Computed values

According to r²SCAN, PtAu3 [P4/mmm] has a compression modulus of 178 GPa.
According to SevenNet-l3i5 (machine-learned potential), Mg2HgZn3Se6 [P3m1, trigonal] has a compression modulus of 48 GPa.
According to rVV10, GaTiO [P4/nmm] has a compression modulus of 91 GPa.
According to PET-OMAD-S (machine-learned potential), Cs3RbNa2As2 [P3m1, trigonal] has a compression modulus of 13 GPa.
According to PBEsol, InGa4AlSb6 [P3m1, trigonal] has a compression modulus of 49 GPa.
According to MACE-MPA-0 (machine-learned potential), MgAgCu2 [I4/mmm, tetragonal] has a compression modulus of 86 GPa.
At the PET-OMat-S+D3(BJ) (machine-learned potential) level, CsRbLi3Br5 [Cm, monoclinic] shows a compression modulus of 18 GPa.
According to PBEsol, TiVC2 [P4/mmm, tetragonal] has a compression modulus of 295 GPa.
According to PET-OMAD-S (machine-learned potential), MgCuAl [Cmcm, orthorhombic] has a compression modulus of 73 GPa.
At the r²SCAN level, B2 PdAl shows a compression modulus of 173 GPa.
According to PBEsol, SrLaCdIn [F-43m] has a compression modulus of 42 GPa.
At the HSE06 level, RbNa2AgSO [Pmn21] shows a compression modulus of 25 GPa.
At the PBEsol level, BaIn2 [P6_3/mmc, hexagonal] shows a compression modulus of 36 GPa.
According to PBEsol, SrCa5O6 [C2/m, monoclinic] has a compression modulus of 111 GPa.
According to GFN1-xTB (tight binding), TiSi4C5 [I-4m2] has a compression modulus of 188 GPa.
According to PBEsol, CoIrAg [I4mm] has a compression modulus of 194 GPa.